Calculated properties

ordered In₀.₇₅Ga₀.₂₅Sb(0 1 0) surface (Cm, No. 8), 11.5 Å thick layer by PET-MAD-S 1.6 (machine-learned potential) => surface formation energy 0.47 J m⁻²
LaTaO4 (Cmc21), (010) surface, 7.5 Å film by PBE => mean distance to the closest neighbouring atom 2.032 Å, film thickness measured between the outermost atomic centers 5.701 Å, shortest interatomic distance 1.879 Å
Li2Cu2SeTe (P4mm), neutral Te vacancy, 24-atom cell by r2SCAN => calculated width of the largest electronic gap close to EF 1.065 eV, calculated energy gap between occupied and unoccupied states 1.065 eV
ordered Ga₀.₆Al₀.₄Sb(1 0 0) surface (Imm2, No. 44), 6.5 Å thick layer by HSE06 => electron affinity (EA) 4.53 eV
BaSi2 (P6/mmm), (11-20) surface, 8.2 Å film by PBEsol => surface formation energy 0.51 J m⁻²
Sr₂ZrTiO₆ (I4/m, No. 87), neutral missing strontium atom, cell size N_atoms = 40 by r2SCAN => M_tot per cell 2 Bohr magnetons, largest atomic spin magnetic moment 0.108 Bohr magnetons
Sr₆Ca₃La₅ (Pm, No. 6) by PET-OMAD-S (machine-learned potential) => ΔHf 0.14 eV/atom
Ti₈C₅ (R3̄m, No. 166), neutral interstitial nitrogen, cell size N_atoms = 26 by r2SCAN => maximum change in position of a host atom 0.099 Å
tetragonal HfO₂(1 0 0) surface, 8.9 Å thick layer by LDA (remark: doubtful: it includes the strain energy of another functional's geometry) => surface formation energy 1.89 J m⁻²
Hf₃CN₂ (P2₁/m, No. 11), neutral native carbon interstitial, cell size N_atoms = 24 by LAK => density of states within about 0.4 eV of the Fermi energy 0.200 states/eV per atom
ordered Al₀.₇₅Ga₀.₂₅P(0 1 0) surface (Cm, No. 8), 9.6 Å thick layer by PBE+D3(BJ) => electron affinity (EA) 3.84 eV
ScRu (R3̄m, No. 166), neutral ruthenium-on-scandium antisite defect, biaxial ε∥ = +2% on (111), 32 atoms/cell by PBEsol => avg. 1NN radial relaxation around the defect (+ outward, − inward) -0.104 Å, maximum change in position of a host atom 0.108 Å
CGeSi₆ (P3m1, No. 156), substitutional antimony on the germanium site, 1 out of 4 by LAK => density of states within about 0.4 eV of the Fermi energy 0.089 states/eV per atom
LuScPt₂Bi₂ (R3m, No. 160) by r2SCAN => lattice parameter along the a axis 4.635 Å, cell parameter along the c axis 22.72 Å
KCl, (110) film, about 9 Å thick, with Na for the outermost K by HSE06@PBE => electron affinity (EA) 1.92 eV
NaLaNi2O4 (Amm2), (010) surface, 3.6 Å film by PBE => net magnetization 0.05 μ_B/atom